oxidation of the Ga–As bond in the GaAs cluster model Ga(OH)2(H2O)-AsH2 by Cl2 in aqueous solution, 3 further explicit waters, etchant at 1 mol/L / ωB97M-V/SMD//B3LYP-D4 (remark: this method missed its lab check; includes the metal's uptake of water; the metal may hold too few waters) / electronic energy of the reactant complex relative to the separated reactants -64.4 kJ/mol / electronic energy of the product complex relative to the separated reactants -380.2 kJ/mol
the aqueous cleavage of the Si-N bond of Si(NH2)3-NHSi(CH3)3 (a cluster model of SiCN) by HF2⁻, 3 further explicit waters, etchant at 1 mol/L, associative path / ωB97M-V/SMD//B3LYP-D4 (remark: this method missed its lab check) / electronic energy of the reactant complex relative to the separated reactants -58.1 kJ/mol / electronic energy of the first transition state relative to the separated reactants (Si-F forms) -47.2 kJ/mol / electronic energy of the first intermediate relative to the separated reactants (adduct) -105.4 kJ/mol / electronic energy of the second transition state relative to the separated reactants (H transfer) -52.2 kJ/mol / electronic energy of the second intermediate relative to the separated reactants (adduct) -57.7 kJ/mol / electronic energy of the third transition state relative to the separated reactants (H transfer) -43.6 kJ/mol
Si–H bond scission by OH⁻(aq) in the SiGe model cluster Si(GeH3)3–H, 3 extra explicit H2O, [etchant] = 1 M, associative pathway / ωB97M-V/SMD//B3LYP-D4 (remark: this method missed its lab check) / electronic energy of the reactant complex relative to the separated reactants -22.2 kJ/mol / electronic energy of the first transition state relative to the separated reactants (Si-O forms) -13.7 kJ/mol / electronic energy of the first intermediate relative to the separated reactants (adduct) -38.0 kJ/mol / electronic energy of the second transition state relative to the separated reactants (Si-H breaks) 15.8 kJ/mol / electronic energy of the second intermediate relative to the separated reactants (with the bond broken and a new group on the center) 7.7 kJ/mol / electronic energy of the third transition state relative to the separated reactants (H transfer) 10.8 kJ/mol
Ge(OH)3-OSi(OH)3 + HF2⁻ reaction (aqueous, Ge-O cleavage, SiGe oxide cluster model), 3 extra explicit H2O, [etchant] = 1 M, associative pathway / ωB97M-V/SMD//B3LYP-D4 (remark: this method missed its lab check) / electronic energy of the reactant complex relative to the separated reactants -75.7 kJ/mol / electronic energy of the first transition state relative to the separated reactants (Ge-F forms) -64.6 kJ/mol / electronic energy of the intermediate relative to the separated reactants (adduct) -89.8 kJ/mol / electronic energy of the second transition state relative to the separated reactants (Ge-O breaks and H transfer) -66.3 kJ/mol / electronic energy of the product complex relative to the separated reactants -103.6 kJ/mol
aqueous oxidation of the Si-Si bond of SiH(OH)-SiH2 in the ring SiH(OH)(SiH2)4 (a cluster model of amorphous silicon) by peracetic acid, 1 M etchant, +3 explicit H2O, multi-step oxidation / ωB97M-V/SMD//B3LYP-D4 (remark: this method missed its lab check) / electronic energy of the reactant complex relative to the separated reactants -46.8 kJ/mol / electronic energy of the first transition state relative to the separated reactants (Si-O forms) 3.1 kJ/mol / electronic energy of the intermediate relative to the separated reactants (adduct) -5.1 kJ/mol / electronic energy of the second transition state relative to the separated reactants (Si-O forms, Si-Si breaks and O-O breaks) 11.3 kJ/mol / electronic energy of the product complex relative to the separated reactants -579.3 kJ/mol
cleavage of the Sn–O bond by aqueous HF2⁻ in the Sn(OH)3-OSn(OH)3 cluster model of SnO2, 1 further explicit water, etchant at 1 mol/L, a path on which the metal first binds the new group / ωB97M-V/SMD//B3LYP-D4 (remark: this method missed its lab check; includes the metal's uptake of water; the metal may hold too few waters; with so few waters the separated reactants lie too high, so the etchant seems too reactive; forms with a further bridge, which can be much lower, were left out) / electronic energy of the reactant complex relative to the separated reactants -83.5 kJ/mol / electronic energy of the first transition state relative to the separated reactants (Sn-F forms) -81.8 kJ/mol / electronic energy of the first intermediate relative to the separated reactants (with the bond whole and a new group other than water on the metal) -134.0 kJ/mol / electronic energy of the second transition state relative to the separated reactants (H transfer) -124.1 kJ/mol / electronic energy of the second intermediate relative to the separated reactants (with the bond whole and a new group other than water on the metal) -148.8 kJ/mol / electronic energy of the third transition state relative to the separated reactants (Sn-F forms and H transfer) -136.7 kJ/mol
Si–O bond-breaking reaction of the SiO2 model cluster SiF3-OSi(OH)3 with HF and H3PO4 in water, 3 more waters included explicitly, 1 mol dm⁻³ etchant with its components already associated, proceeds associatively / ωB97M-V/SMD//B3LYP-D4 (remark: this method missed its lab check) / electronic energy of the reactant complex relative to the separated reactants -41.0 kJ/mol / electronic energy of the first transition state relative to the separated reactants (Si-F forms and H transfer) -40.0 kJ/mol / electronic energy of the first intermediate relative to the separated reactants (adduct) -80.2 kJ/mol / electronic energy of the second transition state relative to the separated reactants (Si-O forms) -55.4 kJ/mol / electronic energy of the second intermediate relative to the separated reactants (adduct) -77.5 kJ/mol / electronic energy of the third transition state relative to the separated reactants (H transfer) -73.6 kJ/mol
the aqueous cleavage of the Si-Si bond of SiH2(SiH3)-SiH3 (a cluster model of silicon) by HF2⁻ with NH4⁺, 3 further explicit waters, etchant at 1 mol/L, its parts already together, associative path / ωB97M-V/SMD//B3LYP-D4 (remark: this method missed its lab check) / electronic energy of the reactant complex relative to the separated reactants -22.6 kJ/mol / electronic energy of the first transition state relative to the separated reactants (Si-F forms and 2 H transfers) 24.0 kJ/mol / electronic energy of the intermediate relative to the separated reactants (adduct) 16.6 kJ/mol / electronic energy of the second transition state relative to the separated reactants (Si-Si breaks and H transfer) 51.8 kJ/mol / electronic energy of the product complex relative to the separated reactants -113.9 kJ/mol
aqueous cleavage of the Si-O bond of Si(CH3)3-OSiH3 (a cluster model of a low-k organosilicate) by HF with acetic acid, 3 more waters included explicitly, 1 mol dm⁻³ etchant with its components already associated, proceeds directly with no adduct / ωB97M-V/SMD//B3LYP-D4 (remark: this method missed its lab check) / electronic energy of the reactant complex relative to the separated reactants -30.6 kJ/mol / electronic energy of the transition state relative to the separated reactants (Si-F forms, Si-O breaks and 2 H transfers) 33.6 kJ/mol / electronic energy of the product complex relative to the separated reactants -42.2 kJ/mol
Si(SiH3)(OH)2-H + F⁻ (aqueous Si-H cleavage, Si cluster model), 3 extra explicit H2O, [etchant] = 1 M, associative pathway / ωB97M-V/SMD//B3LYP-D4 (remark: this method missed its lab check) / electronic energy of the reactant complex relative to the separated reactants -59.0 kJ/mol / electronic energy of the first transition state relative to the separated reactants (Si-F forms) -38.7 kJ/mol / electronic energy of the first intermediate relative to the separated reactants (adduct) -46.3 kJ/mol / electronic energy of the second transition state relative to the separated reactants (Si-H breaks) -2.7 kJ/mol / electronic energy of the second intermediate relative to the separated reactants (with the bond broken and a new group on the center) -2.4 kJ/mol / electronic energy of the third transition state relative to the separated reactants (H transfer) 8.0 kJ/mol
Y-O bond breaking by H2O in the water-solvated Y(OH)F(H2O)-OY(OH)2(H2O) cluster model of Y2O3, hydrolysis pathway, in pure water, 3 extra water molecules treated explicitly / ωB97M-V/SMD//B3LYP-D4 (remark: this method missed its lab check; includes the metal's uptake of water; the metal may hold too few waters; forms with a further bridge, which can be much lower, were left out) / electronic energy of the reactant complex relative to the separated reactants -139.6 kJ/mol / electronic energy of the transition state relative to the separated reactants (Y-O breaks) -100.0 kJ/mol / electronic energy of the product complex relative to the separated reactants -112.6 kJ/mol
aqueous cleavage of the Ga-O bond of Ga(OH)2(H2O)-OZn(OH)(H2O)2 (a cluster model of an oxide of In, Ga, Zn or Sn, such as IGZO or ITO) by water, hydrolysis pathway, in pure water, 3 extra water molecules treated explicitly / ωB97M-V/SMD//B3LYP-D4 (remark: this method missed its lab check; includes the metal's uptake of water; the metal may hold too few waters; forms with a further bridge, which can be much lower, were left out) / electronic energy of the reactant complex relative to the separated reactants -69.0 kJ/mol / electronic energy of the transition state relative to the separated reactants (Ga-O breaks) -18.0 kJ/mol / electronic energy of the product complex relative to the separated reactants -60.0 kJ/mol
the aqueous cleavage of the Si-F bond of Si(SiH3)3-F (a cluster model of silicon after a halogen's etch) by OH⁻, 2 further explicit waters, etchant at 1 mol/L, associative path / ωB97M-V/SMD//B3LYP-D4 (remark: this method missed its lab check) / electronic energy of the reactant complex relative to the separated reactants -19.8 kJ/mol / electronic energy of the intermediate relative to the separated reactants (adduct) -90.7 kJ/mol / electronic energy of the second transition state relative to the separated reactants (Si-F breaks) -82.9 kJ/mol / electronic energy of the product complex relative to the separated reactants -102.5 kJ/mol
the aqueous oxidation of the Ge-H bond of GeH(GeH3)2-H (a cluster model of germanium) by H2O2 with F⁻, 3 further explicit waters, etchant at 1 mol/L, its parts already together, one-step oxidation / ωB97M-V/SMD//B3LYP-D4 (remark: this method missed its lab check) / electronic energy of the reactant complex relative to the separated reactants -24.9 kJ/mol / electronic energy of the product complex relative to the separated reactants -392.3 kJ/mol
Si-O bond breaking by acid hydrolysis (H3O⁺, aqueous) in the Si(OH)3-OSiH3 cluster model of SiO2, 3 extra explicit H2O, [etchant] = 1 M, associative pathway / ωB97M-V/SMD//B3LYP-D4 (remark: this method missed its lab check; probably too high, as the hydronium must stay beside the bond) / electronic energy of the reactant complex relative to the separated reactants -39.8 kJ/mol / electronic energy of the first transition state relative to the separated reactants (Si-O forms and H transfer) 14.5 kJ/mol / electronic energy of the intermediate relative to the separated reactants (adduct) 12.9 kJ/mol / electronic energy of the second transition state relative to the separated reactants (Si-O breaks and H transfer) 20.7 kJ/mol / electronic energy of the product complex relative to the separated reactants -21.6 kJ/mol
the aqueous cleavage of the Si-Si bond of Si(SiH3)(OH)2-SiH3 (a cluster model of silicon) by HF with acetic acid, 3 further explicit waters, etchant at 1 mol/L, its parts already together, associative path / ωB97M-V/SMD//B3LYP-D4 (remark: this method missed its lab check) / electronic energy of the reactant complex relative to the separated reactants -43.8 kJ/mol / electronic energy of the first transition state relative to the separated reactants (Si-F forms) -24.6 kJ/mol / electronic energy of the intermediate relative to the separated reactants (adduct) -33.1 kJ/mol / electronic energy of the second transition state relative to the separated reactants (Si-Si breaks and 2 H transfers) 9.3 kJ/mol / electronic energy of the product complex relative to the separated reactants -174.6 kJ/mol